Simulation summary

We ran HSE06 on a Ge–B defect pair (Ge_Si–B_Si) in quartz (silica) [P3_221] (charge 0, spin 1/2, about C1 symmetry, nucleus: Si with 4 O at 1.61 to 1.62 Å, 4.35 Å from the atom with the most spin) (remark: the isotropic part lacks core polarization) and found that its principal ²⁹Si hyperfine value (smallest in size) is 0.97 MHz, its principal ²⁹Si hyperfine value (middle in size) is 1.39 MHz and its principal ²⁹Si hyperfine value (largest in size) is 1.45 MHz. We ran HSE06 on interstitial Zr in diamond cubic Si [Fd-3m] (charge +2, spin 1, about C3v symmetry, nucleus: Si with 4 Si at 2.35 to 2.53 Å and 1 Zr at 2.79 Å, 2.79 Å from the atom with the most spin, mean of 3 alike) (remark: the isotropic part lacks core polarization) and found that its principal ²⁹Si hyperfine value (smallest in size) is -1.02 MHz, its principal ²⁹Si hyperfine value (middle in size) is 5.56 MHz and its principal ²⁹Si hyperfine value (largest in size) is 6.10 MHz. We ran HSE06 on a Cu-for-Si substitution (Cu_Si) in sinoite (disilicon dinitride oxide) (charge -2, spin 1/2, about C1 symmetry, nucleus: Si with 1 O at 1.63 Å and 3 N at 1.65 to 1.74 Å, 2.98 Å from the atom with the most spin) (remark: the isotropic part lacks core polarization) and found that its principal ²⁹Si hyperfine value (smallest in size) is 4.74 MHz, its principal ²⁹Si hyperfine value (middle in size) is 5.18 MHz and its principal ²⁹Si hyperfine value (largest in size) is 6.36 MHz. When a vacancy–Mg defect pair (v_Si–Mg_Si) in 4H-silicon carbide (4H polytype, charge +1, spin 3/2, on the quasi-cubic site of Si and the quasi-cubic site of Si, about C1 symmetry, nucleus: Si with 4 C at 1.86 to 1.88 Å, 1.86 Å from the atom with the most spin) is calculated with HSE06 (remark: a state with opposed spins is lower; the ground state is unsure; the isotropic part lacks core polarization), the principal ²⁹Si hyperfine value (smallest in size) is 9.43 MHz, the principal ²⁹Si hyperfine value (middle in size) is 10.3 MHz and the principal ²⁹Si hyperfine value (largest in size) is 11.3 MHz. We ran HSE06 on antisite Si on the N sublattice (Si_N) in beta-silicon nitride (charge +2, spin 1/2, on the N site with 3 Si at a mean 1.73 Å, about C1 symmetry, nucleus: Si with 3 N at 1.70 to 1.72 Å and 1 Si at 2.22 Å, 2.22 Å from the atom with the most spin) (remark: the isotropic part lacks core polarization) and found that its principal ²⁹Si hyperfine value (smallest in size) is -14.3 MHz, its principal ²⁹Si hyperfine value (middle in size) is -14.9 MHz and its principal ²⁹Si hyperfine value (largest in size) is -30.1 MHz. When C in an interstitial position (C_i) in zinc-blende Si0.5Ge0.5 [F-43m] (an ordered alloy, charge -1, spin 1/2, about Cs symmetry, nucleus: Si with 4 Ge at 2.40 to 2.49 Å, 5.86 Å from the atom with the most spin) is calculated with HSE06 (remark: the isotropic part lacks core polarization), the principal ²⁹Si hyperfine value (smallest in size) is -71.1 MHz, the principal ²⁹Si hyperfine value (middle in size) is -71.5 MHz and the principal ²⁹Si hyperfine value (largest in size) is -85.3 MHz. When a Si–N defect pair (Si_Hf–N_O) in monoclinic hafnium oxide [P2_1/c] (charge 0, spin 1/2, on the O site with 4 Hf at a mean 2.20 Å, about C1 symmetry, nucleus: Si with 3 O at 1.65 to 1.71 Å and 1 N at 1.77 Å, part of the defect, 1.77 Å from the atom with the most spin) is calculated with HSE06 (remark: this charge is never the stable one; the isotropic part lacks core polarization), the principal ²⁹Si hyperfine value (smallest in size) is 38.5 MHz, the principal ²⁹Si hyperfine value (middle in size) is 39.6 MHz and the principal ²⁹Si hyperfine value (largest in size) is 41.9 MHz.